First-principles data

Compound; Space group; Theory; Field gradient Vzz (Mg) [×10²¹ V/m²]; Field gradient's asymmetry (Mg); Quadrupole coupling size (Mg) [MHz]; Highest NQR line (Mg) [MHz]
La3Mg4Cu4; Immm; DFT (r2SCAN); -0.77; 0.99; 3.71; 0.984